Calculations on the reaction Ru(acac)2(CO)2 → Ru(acac)2(CO)* + CO (Ru(acac)2(CO)2 = bis(acetylacetonato)dicarbonylruthenium) on (3 NH2 + 1 NH3) per 4 top Al atoms on AlN(0001) (1.00 nm² supercell) with r2SCAN+rVV10 (remark: this method missed its lab check on barriers; crowded by its periodic images; the polar slab has an unscreened field) yield an activation barrier from the adsorbed state of 2.11 eV.
Calculations on the etch step (*Ge)(*GeH)(*Si)SiH + HCl(g) → (*GeH)(*Si)SiHCl + *GeH (HCl breaking the Si-Ge back bond) on Si0.5Ge0.5(100)-2×1 with one H saturating the dangling bond of each dimer atom (1.22 nm² surface cell, reaction at Si breaking its 2.40 Å bond, initial-state bond distances 1.49 Å (H), 2.36 Å (Si), 2.40 Å (Ge) and 2.45 Å (Ge)) with HSE06-D3(BJ)//r2SCAN+rVV10 (remark: r2SCAN+rVV10 missed its lab check on barriers; a lower path may exist; one random arrangement of the alloy) yield an activation energy from the adsorbed state of 1.46 eV, a relative TS energy (separated reactants = 0) of 1.21 eV, a reverse activation barrier of 1.27 eV and an overall barrier height (largest energy of any state relative to any preceding state) of 1.46 eV.
Calculations on the reaction O-Hf(NEtMe)3* + H2O2 → O-Hf(NEtMe)2(OOH)* + HNEtMe (co-reactant's ligand exchange; following O-H* + Hf(NEtMe)4 → O-Hf(NEtMe)3* + HNEtMe; the grafted Hf is bonded to one O and one OH of the surface) on α-cristobalite SiO2(101) with 4.9 single silanols per nm² (1.63 nm² cell) with rev-vdW-DF2//r2SCAN+rVV10 (remark: r2SCAN+rVV10 missed its lab check on barriers; a barrierless path may exist) yield an activation energy from the adsorbed state of 0.16 eV, a saddle-point energy relative to the separated reactants of -0.59 eV, a ΔE‡_rev (adsorbed products) of 0.60 eV and an overall energy barrier including desorption (largest rise from any state to a later one) of 0.62 eV.
Calculations on the reaction SiH2Cl2(g) → SiH2Cl* + Cl* (dissociative adsorption) at the two atoms of one dimer (bare Si and bare Si) on otherwise Br-covered Si(001)-2×1 (2.36 nm² cell) with rev-vdW-DF2//r2SCAN+rVV10 (remark: r2SCAN+rVV10 missed its lab check on barriers) yield an activation energy from the adsorbed state of 0.18 eV, a saddle-point energy relative to the separated reactants of -0.46 eV, a barrier for the reverse reaction of 1.52 eV and an energetic span δE, max(Ej − Ei) with state j after state i of 0.18 eV.
Calculations on the reaction OH* + Hacac → acac* + H2O (Hacac = acetylacetone (enol)) on β-Si3N4(0001) with mixed OH/NH termination (6.0 and 6.0 groups per nm², respectively) (1.50 nm² supercell) with HSE06-D3(BJ)//r2SCAN+rVV10 (remark: r2SCAN+rVV10 missed its lab check on barriers; the slab has a lower form) yield an activation barrier from the adsorbed state of 2.16 eV and an ETS − E(separated reactants) of 1.38 eV.
With HSE06-D3(BJ)//r2SCAN+rVV10 with a ωB97M-V cluster correction, we obtain for the reaction CH3* + H* → CH4(g) (recombinative desorption) at two bonded surface atoms (Ge-CH3 and Sn-H) on H-terminated Ge(110) except at the reaction site (1.36 nm² surface cell) (remark: r2SCAN+rVV10 missed its lab check on barriers; a higher saddle may lie on the way; the surface rearranged as it relaxed) an energy barrier of 2.43 eV and a ΔE‡_rev (adsorbed products) of 1.88 eV.
Calculations on the reaction Ta-O + NH3 → Ta-NH2 + H-O of one molecule with one Ta-O bond in amorphous-phase Ta2O5 (local geometry of one site selected for a low transition state: Ta–O 2.04 Å, Ta–O–Ta 110°, 6 O nearest neighbours at the attacked Ta, 2 Ta at the leaving O) with rev-vdW-DF2 on r2SCAN+rVV10 geometries (remark: barely checked against measurements; a learned potential made the glass; other bonds change too; probably about 0.2 eV too low, to judge by coupled cluster on molecules; the search is unsure in glasses with a metal; includes the molecule's move from another atom, where it may react more easily; the attacked bond doesn't fully break) yield an ETS − E(lowest state of the molecule beside the bond) of 0.89 eV.
Calculations on the reaction B(CH3)3(g) → B(CH3)2* + CH3* (dissociative adsorption) at the two atoms of one dimer (bare Ge and bare Ge) on otherwise H-covered Ge(001)-2×1 (2.56 nm² cell) with r2SCAN+rVV10 (remark: this method missed its lab check on barriers) yield an activation energy from the adsorbed state of 0.35 eV, a saddle-point energy relative to the separated reactants of -0.06 eV, a barrier for the reverse reaction of 1.34 eV and an energetic span δE, max(Ej − Ei) with state j after state i of 0.35 eV.
Calculations on the reaction N2H4 → NHNH2* + H* (dissociative adsorption) on pristine Ir(111) surface (1.02 nm² surface cell) with rev-vdW-DF2//r2SCAN+rVV10 (remark: r2SCAN+rVV10 missed its lab check on barriers) yield an activation energy from the adsorbed state of 0.71 eV, a saddle-point energy relative to the separated reactants of -0.88 eV and a barrier for the reverse reaction of 0.56 eV.
With RPBE//r2SCAN+rVV10, we obtain for the reaction GeH4(g) → GeH3* + H* (dissociative adsorption) at two neighbouring atoms of a step's edge (bare Si and bare Si) on H-precovered 4H-SiC(000-1) surface with bilayer steps, bare only where the reaction needs open sites (2.62 nm² surface cell) (remark: r2SCAN+rVV10 missed its lab check on barriers; a barrierless path may exist; a spin crossing wasn't calculated; a structure isn't fully relaxed; its electronic state is in doubt) an activation energy from the adsorbed state of 0.09 eV, a saddle-point energy relative to the separated reactants of 0.18 eV and an energetic span δE, max(Ej − Ei) with state j after state i of 0.18 eV.
Calculations on the reaction Ru(dmbd)(CO)2* + H2 → Ru(dmbd)(CO)(H2)* + CO on a-HfO2 (OH coverage 6.7 nm⁻²) after Ru(dmbd)(CO)3(g) → Ru(dmbd)(CO)2(ads) + CO(g) (1.19 nm² supercell) with optB88-vdW//r2SCAN+rVV10 (remark: not checked against measurements; a higher saddle may lie on the way; one patch of a glass that a learned potential made; the ligand could probably leave far faster unaided; the precursor's own reaction is doubtful; the saddle covers only part of the step) yield an activation barrier from the adsorbed state of 1.44 eV and an ETS − E(separated reactants) of 1.34 eV.
With r2SCAN+rVV10, we obtain for the reaction H* + H* → H2(g) (recombinative desorption) at neighbouring atoms of two dimers in one row (Si-H and Si-H) on otherwise clean Si(001)-2×1 with one As atom in the nearest top site of the same kind that isn't bonded to the site (2.36 nm² surface cell) (remark: this method missed its lab check on barriers; a bare dimer is flat rather than buckled in some state) an energy barrier of 2.28 eV and a ΔE‡_rev (adsorbed products) of 0.14 eV.
Calculations on the ligand transfer O* + SF4 → O-SF3* + F*, which hands F to a top W atom (originally bonded to 5 O) on bare monoclinic WO3(001) (1.08 nm² cell) with RPBE//r2SCAN+rVV10 (remark: not checked against measurements; a higher saddle may lie on the way; a lower path may exist) yield an activation energy from the adsorbed state of 1.36 eV, a transition-state energy vs. reactants at infinite separation of 1.52 eV, a reverse activation barrier, Ea,rev of 0.73 eV and a highest overall barrier between any state and a later state on the energy profile of 1.52 eV.
With r2SCAN+rVV10, we obtain for the reaction OH* + BuSH → SBu* + H2O (BuSH = butanethiol) on hydroxylated rutile SnO2(110), with 4.7 terminal OH and 4.7 bridging OH per nm² (1.29 nm² supercell) (remark: this method missed its lab check on barriers; sensitive to the slab's thickness) an activation barrier from the adsorbed state of 1.21 eV and an ETS − E(separated reactants) of 0.54 eV.
With rev-vdW-DF2//r2SCAN+rVV10, we obtain for the reaction O-AlMe(OiPr)* + O3 → O-Al(OiPr)(OOOMe)* (oxidant's insertion; following O-H* + AlMe2(OiPr) → O-AlMe(OiPr)* + CH4; the grafted Al is bonded to one O and one OH of the surface) on hydroxylated α-Al2O3 substrate, (0001) face, bridging OH site density 15.3 nm⁻² (1.37 nm² surface cell) (remark: not checked against measurements; a barrierless path may exist; a higher saddle may lie on the way; a lower path may exist; its electronic state is in doubt; one determinant describes ozone poorly; the saddle covers only a later part of the step; the saddle may be that of another motion) a ΔE‡ (from the start of the path) of 0.08 eV, a saddle-point energy relative to the separated reactants of -0.95 eV and a barrier for the reverse reaction of 2.33 eV.
Calculations on the reaction Hf(MeCp)2Me(OMe) → Hf(MeCp)2(OMe)* + Me* (Hf(MeCp)2Me(OMe) = methoxo(methyl)bis(methylcyclopentadienyl)hafnium) on TiN(100) (clean surface) (1.16 nm² supercell) with optB88-vdW//r2SCAN+rVV10 (remark: r2SCAN+rVV10 missed its lab check on barriers; a higher saddle may lie on the way; crowded by its periodic images) yield an activation barrier from the adsorbed state of 0.66 eV and an ETS − E(separated reactants) of -0.68 eV.
Calculations on the reaction Mg(C5H5)2(g) → MgC5H5* + C5H5* (dissociative adsorption; MgC5H5 goes to the Ga atom and C5H5 to the N atom) at two top atoms that surface each other across a trough (bare Ga and bare N) on clean GaN (11-20) facet (1.14 nm² surface cell) with ωB97M-V//r2SCAN+rVV10 (remark: r2SCAN+rVV10 missed its lab check on barriers; a higher saddle may lie on the way; a lower path may exist; crowded by its periodic images; one fragment hasn't reached its own site; the saddle covers only a later part of the step) yield an activation energy from the adsorbed state of 3.10 eV, a saddle-point energy relative to the separated reactants of 1.12 eV, a barrier for the reverse reaction of 1.90 eV and an energetic span δE, max(Ej − Ei) with state j after state i of 3.10 eV.
With RPBE//r2SCAN+rVV10, we obtain for the etch step *Cu + *Br → CuBr(g) (the Cu is an adatom, and takes Br from the terrace) on Cu(100) bearing 1.0 terrace Br per nm² (1.01 nm² surface cell) (remark: not checked against measurements) a reaction barrier of 0.10 eV, a barrier for the reverse step, starting from the adsorbed products of 0.04 eV and an overall barrier including desorption (largest rise from any state to a later one) of 1.95 eV.